Computed values

According to G0W0@ωB97X-D3(BJ)//ωB97X-D3(BJ), gaseous Rh(MeCp)2 (name: bis(methylcyclopentadienyl)rhodium) (remark: not checked against measurements) has a binding energy of occupied level 19, counted from the highest, with levels of like energy grouped of 14.4 eV, a binding energy of occupied level 20, counted from the highest, with levels of like energy grouped of 14.5 eV, a binding energy of occupied level 21, counted from the highest, with levels of like energy grouped of 14.7 eV, a binding energy of occupied level 22, counted from the highest, with levels of like energy grouped of 16.6 eV, a binding energy of occupied level 23, counted from the highest, with levels of like energy grouped of 17.5 eV and a binding energy of occupied level 24, counted from the highest, with levels of like energy grouped of 17.8 eV.
According to G0W0@ωB97X-D3(BJ)//ωB97X-D3(BJ), gaseous Mo(MeCp)(CO)(NO) (name: carbonyl(methylcyclopentadienyl)(nitrosyl)molybdenum) (remark: not checked against measurements) has a binding energy of occupied level 19, counted from the highest, with levels of like energy grouped of 21.8 eV, a binding energy of occupied level 20, counted from the highest, with levels of like energy grouped of 22.9 eV, a binding energy of occupied level 21, counted from the highest, with levels of like energy grouped of 24.2 eV, a binding energy of occupied level 22, counted from the highest, with levels of like energy grouped of 27.4 eV, a binding energy of occupied level 23, counted from the highest, with levels of like energy grouped of 33.5 eV and a binding energy of occupied level 24, counted from the highest, with levels of like energy grouped of 34.3 eV.
According to G0W0@ωB97X-D3(BJ)//ωB97X-D3(BJ), gaseous PdCl2(cod) (name: dichloro(1,5-cyclooctadiene)palladium) (remark: not checked against measurements) has a binding energy of occupied level 19, counted from the highest, with levels of like energy grouped of 17.7 eV, a binding energy of occupied level 20, counted from the highest, with levels of like energy grouped of 18.5 eV, a binding energy of occupied level 21, counted from the highest, with levels of like energy grouped of 19.3 eV, a binding energy of occupied level 22, counted from the highest, with levels of like energy grouped of 20.8 eV, a binding energy of occupied level 23, counted from the highest, with levels of like energy grouped of 22.6 eV and a binding energy of occupied level 24, counted from the highest, with levels of like energy grouped of 22.7 eV.
According to G0W0@ωB97X-D3(BJ)//ωB97X-D3(BJ), gaseous Zr(OMe)4(SMe2) (name: (dimethyl sulfide)tetramethoxozirconium) (remark: not checked against measurements) has a binding energy of occupied level 19, counted from the highest, with levels of like energy grouped of 23.1 eV, a binding energy of occupied level 20, counted from the highest, with levels of like energy grouped of 25.3 eV, a binding energy of occupied level 21, counted from the highest, with levels of like energy grouped of 29.3 eV and a binding energy of occupied level 22, counted from the highest, with levels of like energy grouped of 36.7 eV.
At the G0W0@ωB97X-D3(BJ)//ωB97X-D3(BJ) level, gaseous CoF2Cl (name: chlorodifluorocobalt) (remark: not checked against measurements) shows a binding energy of occupied level 19, counted from the highest, with levels of like energy grouped of 18.8 eV, a binding energy of occupied level 20, counted from the highest, with levels of like energy grouped of 25.8 eV, a binding energy of occupied level 21, counted from the highest, with levels of like energy grouped of 35.9 eV and a binding energy of occupied level 22, counted from the highest, with levels of like energy grouped of 36.8 eV.
At the G0W0@ωB97X-D3(BJ)//ωB97X-D3(BJ) level, gaseous GeMe2(CF3) (name: dimethyl(trifluoromethyl)germanium) (remark: not checked against measurements) shows a binding energy of occupied level 19, counted from the highest, with levels of like energy grouped of 16.4 eV, a binding energy of occupied level 20, counted from the highest, with levels of like energy grouped of 19.3 eV, a binding energy of occupied level 21, counted from the highest, with levels of like energy grouped of 19.5 eV, a binding energy of occupied level 22, counted from the highest, with levels of like energy grouped of 22.6 eV, a binding energy of occupied level 23, counted from the highest, with levels of like energy grouped of 22.8 eV and a binding energy of occupied level 24, counted from the highest, with levels of like energy grouped of 23.4 eV.
At the G0W0@ωB97X-D3(BJ)//ωB97X-D3(BJ) level, gaseous Mo(NtBu)2(NMe2) (name: bis(tert-butylimido)(dimethylamido)molybdenum) (remark: not checked against measurements) shows a binding energy of occupied level 19, counted from the highest, with levels of like energy grouped of 20.0 eV, a binding energy of occupied level 20, counted from the highest, with levels of like energy grouped of 22.1 eV, a binding energy of occupied level 21, counted from the highest, with levels of like energy grouped of 22.5 eV, a binding energy of occupied level 22, counted from the highest, with levels of like energy grouped of 22.5 eV, a binding energy of occupied level 23, counted from the highest, with levels of like energy grouped of 22.7 eV and a binding energy of occupied level 24, counted from the highest, with levels of like energy grouped of 26.3 eV.
At the G0W0@ωB97X-D3(BJ)//ωB97X-D3(BJ) level, gaseous MoCl4(PMe3) (name: tetrachloro(trimethylphosphine)molybdenum) (remark: not checked against measurements) shows a binding energy of occupied level 19, counted from the highest, with levels of like energy grouped of 23.4 eV, a binding energy of occupied level 20, counted from the highest, with levels of like energy grouped of 24.4 eV, a binding energy of occupied level 21, counted from the highest, with levels of like energy grouped of 24.9 eV and a binding energy of occupied level 22, counted from the highest, with levels of like energy grouped of 25.2 eV.
At the G0W0@ωB97X-D3(BJ)//ωB97X-D3(BJ) level, gaseous Cu(nacnac)(CO) (name: carbonyl(N,N'-dimethyl-2,4-pentanediiminato)copper) (remark: not checked against measurements) shows a binding energy of occupied level 19, counted from the highest, with levels of like energy grouped of 16.0 eV, a binding energy of occupied level 20, counted from the highest, with levels of like energy grouped of 16.1 eV, a binding energy of occupied level 21, counted from the highest, with levels of like energy grouped of 16.2 eV, a binding energy of occupied level 22, counted from the highest, with levels of like energy grouped of 16.8 eV, a binding energy of occupied level 23, counted from the highest, with levels of like energy grouped of 18.1 eV and a binding energy of occupied level 24, counted from the highest, with levels of like energy grouped of 19.4 eV.
According to G0W0@ωB97X-D3(BJ)//ωB97X-D3(BJ), gaseous IrCp(PH3) (name: (cyclopentadienyl)(phosphine)iridium) (remark: not checked against measurements) has a binding energy of occupied level 19, counted from the highest, with levels of like energy grouped of 17.6 eV, a binding energy of occupied level 20, counted from the highest, with levels of like energy grouped of 18.0 eV, a binding energy of occupied level 21, counted from the highest, with levels of like energy grouped of 21.2 eV, a binding energy of occupied level 22, counted from the highest, with levels of like energy grouped of 22.5 eV and a binding energy of occupied level 23, counted from the highest, with levels of like energy grouped of 27.0 eV.
According to G0W0@ωB97X-D3(BJ)//ωB97X-D3(BJ), gaseous RhCp(CO)(PMe3) (name: carbonyl(cyclopentadienyl)(trimethylphosphine)rhodium) (remark: not checked against measurements) has a binding energy of occupied level 19, counted from the highest, with levels of like energy grouped of 15.6 eV, a binding energy of occupied level 20, counted from the highest, with levels of like energy grouped of 17.3 eV, a binding energy of occupied level 21, counted from the highest, with levels of like energy grouped of 17.7 eV, a binding energy of occupied level 22, counted from the highest, with levels of like energy grouped of 17.7 eV, a binding energy of occupied level 23, counted from the highest, with levels of like energy grouped of 18.2 eV and a binding energy of occupied level 24, counted from the highest, with levels of like energy grouped of 22.2 eV.
At the G0W0@ωB97X-D3(BJ)//ωB97X-D3(BJ) level, gaseous Ru(C6H6)(C4H6) (name: (benzene)(butadiene)ruthenium) (remark: not checked against measurements) shows a binding energy of occupied level 19, counted from the highest, with levels of like energy grouped of 17.9 eV, a binding energy of occupied level 20, counted from the highest, with levels of like energy grouped of 19.8 eV, a binding energy of occupied level 21, counted from the highest, with levels of like energy grouped of 20.0 eV, a binding energy of occupied level 22, counted from the highest, with levels of like energy grouped of 22.0 eV, a binding energy of occupied level 23, counted from the highest, with levels of like energy grouped of 24.1 eV and a binding energy of occupied level 24, counted from the highest, with levels of like energy grouped of 24.8 eV.
According to G0W0@ωB97X-D3(BJ)//ωB97X-D3(BJ), gaseous Ti(MeCp)Cl3 (name: trichloro(methylcyclopentadienyl)titanium) (remark: not checked against measurements) has a binding energy of occupied level 19, counted from the highest, with levels of like energy grouped of 24.1 eV, a binding energy of occupied level 20, counted from the highest, with levels of like energy grouped of 24.2 eV, a binding energy of occupied level 21, counted from the highest, with levels of like energy grouped of 24.6 eV and a binding energy of occupied level 22, counted from the highest, with levels of like energy grouped of 28.2 eV.
At the G0W0@ωB97X-D3(BJ)//ωB97X-D3(BJ) level, gaseous RhOCl2 (name: dichlorooxorhodium) (remark: not checked against measurements) shows a binding energy of occupied level 19, counted from the highest, with levels of like energy grouped of 31.1 eV.
According to G0W0@ωB97X-D3(BJ)//ωB97X-D3(BJ), gaseous Ir(hfac)(CO) (name: carbonyl(hexafluoroacetylacetonato)iridium) (remark: not checked against measurements) has a binding energy of occupied level 19, counted from the highest, with levels of like energy grouped of 17.3 eV, a binding energy of occupied level 20, counted from the highest, with levels of like energy grouped of 18.2 eV, a binding energy of occupied level 21, counted from the highest, with levels of like energy grouped of 18.9 eV, a binding energy of occupied level 22, counted from the highest, with levels of like energy grouped of 19.0 eV, a binding energy of occupied level 23, counted from the highest, with levels of like energy grouped of 19.7 eV and a binding energy of occupied level 24, counted from the highest, with levels of like energy grouped of 20.7 eV.
According to G0W0@ωB97X-D3(BJ)//ωB97X-D3(BJ), gaseous OPh (name: phenoxyl radical) (remark: not checked against measurements) has a binding energy of occupied level 19, counted from the highest, with levels of like energy grouped of 24.5 eV, a binding energy of occupied level 20, counted from the highest, with levels of like energy grouped of 26.9 eV, a binding energy of occupied level 21, counted from the highest, with levels of like energy grouped of 31.1 eV and a binding energy of occupied level 22, counted from the highest, with levels of like energy grouped of 31.7 eV.